Formula  Space group  Case  Functional  Remark  Result
F_i point defect near the interface of a-HfO2 on a-In3GaZn2O8  -  site in a-HfO2 at 0.6 Å from interface no. 2, coordinated by 1 Hf in the +1 state and by 2 Hf in the -1 state  HSE  one site in one model; a metastable level; includes a wider rearrangement of the stack; not converged with the cell's size; this method missed its lab check  ε(0/-1) − E_VBM, a-In3GaZn2O8 1.05 eV; separation between the amorphous In3GaZn2O8 conduction-band edge and the 0/-1 trap level, EC − Et 1.21 eV; ε(0/-1) − E_VBM, a-HfO2 1.01 eV; separation between the amorphous HfO2 conduction-band edge and the 0/-1 trap level, EC − Et 4.54 eV
amorphous oxide of In and Ga in the atomic ratio 3:1  -  metal atom (of those within 4 Å) whose 1s level changes most at interstitial H (charge +1)  r²SCAN  such values missed their lab check; a learned potential made the glass; some sites aren't minima in HSE06; some sites include a lasting rearrangement of the glass  average absolute value of e²qQ/h (C_Q) for ⁷¹Ga at 8 such sites occupied by gallium 18.5 MHz; min abs(C_Q) of ⁷¹Ga for 8 sites with Ga as that atom 12.9 MHz; largest absolute ⁷¹Ga NQCC (C_Q) across 8 sites where that atom is Ga 26.2 MHz; 1σ variability of the ⁷¹Ga QCC magnitude (C_Q) among 8 Ga sites 4.6 MHz; site-averaged size of the nuclear quadrupole coupling constant C_Q of ⁷¹Ga over 4 sites with 4 O neighbors 20.8 MHz; site-averaged size of the nuclear quadrupole coupling constant C_Q of ⁷¹Ga over 3 sites with 5 O neighbors 16.4 MHz
Co_Al at the Σ3 (112)[1-10] STGB in CsCl-type RhAl  -  substituted for Al where the boundary is most open, one solute atom per 0.87 nm² of grain boundary  r²SCAN  not checked against measurements  impurity segregation energy with respect to a substitutional lattice site in bulk RhAl (negative if bound) 0.39 eV
(101) surface of α-cristobalite SiO2 with 4.9 Q³ silanols/nm²  -  band of the Si-O stretch of OH bonded to Si (the higher in wavenumber of 2 such; one mode per cell) at the reacting site before the step O-Hf(C5H5)(NMe2)2* → O-HfH(C5H5)(NMe2)* + MeN=CH2 (earlier: HfCp(NMe2)3 binds at O-H and loses NMe2 as HNMe2), slab model with a cell area of 1.6 nm²  GGA-PBEsol  -  average length of the stretching bonds 1.612 Å
hydroxyl-covered (0001) face of alpha-Al2O3 bearing 15.3 bridged OH groups per square nanometre  -  C atom (in C12H29N3Ta; bonded to 2 H, N and C; one of 4 alike) of the adsorbed product of the step O-H* + Ta(NtBu)(NEt2)3 → O-Ta(NtBu)(NEt2)2* + HNEt2, adsorbed at a surface density of 0.73 × 10¹⁴ per cm²  r²SCAN+rVV10  the product may have lower forms  min. C-H bond distance 1.09 Å; distance from C to its farthest bonded H neighbor 1.10 Å; length of the C–N bond 1.46 Å; d(C–C) 1.52 Å; height along the surface normal, measured from the adsorbate-free slab's topmost heavy atom 2.9 Å
H2_ads → 2 H_ads on Mo(321) ((CH3)3CN precoverage = 3.0 nm⁻²)  -  periodic surface cell of 1.67 square nanometres  harmonic transition-state theory on r²SCAN+rVV10//rev-vdW-DF2  the same calculation in rev-vdW-DF2 missed its lab check on clean surfaces' barriers; the layer has a lower arrangement that the search missed; the layer rearranges into a higher form than its reference, and a lower one may exist; the search may have missed a lower arrangement of the layer  log10 kb (s⁻¹ per site, unit coverages) at 300 °C -1.4; log10 of the reactive sticking coefficient at 300 °C, neglecting site blocking by the layer -0.2
monoclinic tungsten(VI) oxide  P21/c  point defect Ru(i)  r²SCAN  the spin is unsure; a lower state may be missing  local magnetic moment on the Ru atom in charge state +5, within its PAW sphere 2.03 μB; local magnetic moment on the Ru atom in charge state +4, within its PAW sphere 1.52 μB; local magnetic moment on the Ru atom in charge state +3, within its PAW sphere 0.86 μB
cubic copper  Fm-3m  Mg randomly substituted for Cu, defect-to-lattice-site ratio 12.0:100  GGA-PBEsol  -  closest Mg···Mg contact 2.64 Å; smallest separation between any magnesium atom and its nearest copper neighbour 2.48 Å; closest Cu···Cu contact 2.42 Å
near-interfacial oxygen vacancy in the Al2SiO5/GaN(0001) system  -  3.3 Å into amorphous Al2SiO5 from interface 2 (N face, (000-1), of GaN against Al2SiO5), site bonded to 1 Al + 1 Si  HSE  one site in one model; a nearby site is lower; a lower state of another sort isn't counted; includes a wider rearrangement of the stack; a lower structure may be missing; this method missed its lab check; includes rebonding  mass-weighted structural difference between the equilibrium geometries in charge states +2 and 0 21.9 amu^½ Å
an O vacancy near the interface of amorphous Al2O3 on bixbyite In2O3(001)  -  0.1 Å into the bixbyite In2O3 from interface 2, at a site bonded to 1 Al + 2 In  r²SCAN  one site in one model; shallow levels aren't counted  charge state q of lowest formation energy for EF from VBM to CBM of bixbyite In2O3 2 e
cubic aluminum antimonide  -  point defect Nb(Al), under the most favourable growth conditions for the dopant, Δμ_Nb = -0.81 eV and Δμ_Al = -0.37 eV relative to the elemental phases  r²SCAN+rVV10 with HSE06 band edges  the defect may not keep this charge in a larger cell; not checked against measurements  formation energy (charge +2, Fermi level at VBM) 2.51 eV
N replacing O near the interface of an amorphous HfO2 layer on amorphous In2O3  -  d_int = 0.6 Å (in a-In2O3, from interface #1)  HISS  one site in one model; one charge is only metastable; the glass itself may hold the carrier; includes a wider rearrangement of the stack; the same calculation in HSE06 missed its lab check  ε(+2/+1) − E_VBM, a-In2O3 3.06 eV
Al(CH3)2Cl* dissociation to Al(CH3)2* and Cl* on the Al/Co-terminated CoAl(110) surface at a preadsorbed CO coverage of 6.6 nm⁻²  -  periodic surface cell of 0.91 square nanometres  harmonic transition-state theory on r²SCAN+rVV10//rev-vdW-DF2  the same calculation in rev-vdW-DF2 missed its lab check on clean surfaces' barriers; any barrier to entering the layer is left out; the slab's lower magnetic state isn't used; may be too fast, as any rise to the separated fragments isn't counted  log10 of the reactive sticking coefficient at 300 °C, neglecting site blocking by the layer -0.7
MnCl2(10-14) slab  -  reaction Mn* + 2 Cl* + HCOOH(g) → Mn vacancy + MnCl(HCOO)(g) + HCl(g) at a top Mn atom (originally bonded to 5 Cl), in-plane supercell area: 1.58 nm2  RPBE//r²SCAN+rVV10  r2SCAN+rVV10 missed its lab check on which materials etch  overall energy of reaction per atom etched 1.41 eV
the gas-phase dissociative ionization e⁻ + TiCl3(O2CH) → TiCl2(O2CH)⁺ + Cl + 2 e⁻  -  -  CCSD(T)//ωB97X-D3(BJ)  not checked against measurements; some of this molecule's thresholds have a large triples correction  thermochemical threshold Eth(0 K) 11.56 eV
gaseous SbS2  -  name: antimony disulfide  binary-encounter-Bethe (BEB) theory on G0W0 levels//ωB97X-D3(BJ)  not checked against measurements  Maxwellian-averaged ionization rate coefficient at an electron temperature of 2 eV 7e-16 m³/s; Maxwellian-averaged ionization rate coefficient at an electron temperature of 3 eV 4.9e-15 m³/s; Maxwellian-averaged ionization rate coefficient at an electron temperature of 5 eV 2.7e-14 m³/s; Maxwellian-averaged ionization rate coefficient at an electron temperature of 10 eV 1.2e-13 m³/s
rhombohedral perovskite LAO  -  point defect Mn(Al), most stable configuration of each charge state  r²SCAN  not checked against measurements  donor level (+1/0) above Ev 2.41 eV
gaseous Ni(CH3NC(CH3)NCH2)(Me-amd)  -  Me-amd: N,N'-dimethylacetamidinate  ωB97M-V//ωB97X-D3(BJ)  spin-contaminated  ground-state spin multiplicity 2
wurtzite GaN  P63mc  interstitial Mo, charge +4, atom: Mo with 5 N at 1.75 to 2.26 Å and 5 Ga at 2.44 to 2.63 Å, part of the defect  PBEsol ΔSCF on r²SCAN geometries  such values missed their lab check, which had only other elements; less sure, as charge may have moved towards the hole  Mo 3d binding energy minus that of molybdenum substituting for gallium in charge state +3 -0.92 eV
Te replacing one Se atom in an isolated Janus MoSSe monolayer of 2H type  -  -  HSE  such sites, shapes and spins missed their lab check  spin magnetic moment per supercell, charge state 0 0.0 μB; shortest Te–Mo interatomic distance at charge 0 2.69 Å; Bader charge on Te (q = 0) -0.17 e
La- and H-doped o-ZrO2 (Pca2₁), La on 3.12% of cation sites and H on 1.56% of anion sites  -  unstressed, one Zr31LaO63H SQS, +P to −P along the lowest unconstrained path located, 32 f.u. switched  GGA-PBEsol  not checked against measurements; its saddle is one of uniform reversal  barrier height for polarization switching 40.4 meV per formula unit
TaC  Fm-3m  V migration by the interstitial mechanism  r²SCAN  -  Q_Bader(V), lowest-energy state 1.04 e; magnetic moment of the vanadium atom in the minimum-energy configuration 0 μB; ground-state relaxation volume 20.4 Å3; minimum V-C distance in the ground state 1.93 Å; minimum V-Ta distance in the ground state 2.35 Å
reaction Rh(MeCp)(chd)* → Rh(cyclo[CH2CHCHCHCHCH])(MeCp)* + H* on Rh(211) precovered with 7.9 NH per nm²  -  1.78 nm² cell, chd: 1,3-cyclohexadiene  harmonic transition-state theory on r²SCAN+rVV10//rev-vdW-DF2  the same calculation in rev-vdW-DF2 missed its lab check on clean surfaces' barriers; the barrier may be too low, as DFT didn't follow the whole path; the slab's lower magnetic state isn't used; may be too fast, as any rise to the separated fragments isn't counted  200 °C forward rate constant, log10(k/s⁻¹) -4.7; 300 °C forward rate constant, log10(k/s⁻¹) -2.1; 400 °C forward rate constant, log10(k/s⁻¹) -0.3; log10 of the reactive sticking coefficient at 300 °C, neglecting site blocking by the layer -9.3
TiN(001)/monoclinic ZrO2(010)/TiN(001) capacitor  -  N atom (bonded to 5 Ti at 2.05 to 2.15 Å and 1 Al at 2.32 Å; bonded to the added Al; in the electrode's outer plane) at Al on Zr's site (2.4 Å into the monoclinic ZrO2(010) from the electrode's outer plane) in a stack  LAK ΔSCF on r²SCAN geometries  atoms' shifts narrowly missed their lab check; one small model of the interface; the stack has a lower, rebuilt form; includes a wider rearrangement of the stack; the stack's own moments are left out  N 1s core-electron binding energy (CEBE) from the Fermi level, with one-line calibration to experiment 396.74 eV; ΔBE of N 1s (reference: mean line inside the electrode, defect absent) -0.23 eV